(110)-oriented AlNbRh2 surface (P4/mmm), 6.1 Å film by r²SCAN → work function 4.55 eV
elemental phosphorus (P-3m1) by HSEsol → density of states within about 0.2 eV of the Fermi energy 0.127 states/eV per atom
(11-20)-oriented F6KMnV surface (P312), 8.2 Å film by WC (remark: doubtful: it includes the strain energy of another functional's geometry) → specific surface energy 0.54 J m-2
RuV, film with its surfaces parallel to the (110) planes, about 13 Å thick by PBEsol+DMFT → largest lasting magnetic moment of any d shell in the paramagnetic regime 0.581 μB, largest instantaneous d-shell magnetic moment 2.026 μB, quasiparticle mass renormalization 1.360
HfInRhRu (F-43m), neutral rhodium-on-hafnium antisite (Rh_Hf), 32-atom cell by SCAN (remark: doubtful: the average over energy may be far from the value at the Fermi level itself, and can even change the other way) → density of states within about 0.4 eV of the Fermi energy 0.300 states/eV per atom
(001)-oriented Ag4Au4Pt surface (I4/mmm), 8.2 Å film by PBEsol → specific surface energy 1.25 J m-2
AlCrIn2O6 (R3), silicon atom occupying an aluminum lattice site (Si_Al), 1 in 4 by PBEsol → substitutional energy 2.14 eV
(110)-oriented β-platinic oxide surface (Pnnm), 6.4 Å film by TASK → calculated minimum direct band gap 0.217 eV
A-type lanthanum sesquioxide by RS-DDH → calculated maximum gap around the Fermi energy 5.838 eV, calculated E_gap (HOMO-LUMO) 5.838 eV [observed: band gap = 5.4 eV]
C2N4Nb3Zr3 (P4mm), neutral niobium vacancy (V_Nb) (site 2 of 3), 48-atom cell, from the pure elements by HSE06 (remark: doubtful: it includes the strain energy of another functional's geometry) → energy of formation 3.74 eV
(010)-oriented CdKSnTe4Tl surface (I222), 4.2 Å film by HISS → EA 4.22 eV
(100)-oriented BeS4Zn3 surface (I-42m), 7.8 Å film by HSE06 → calculated minimum direct band gap 2.189 eV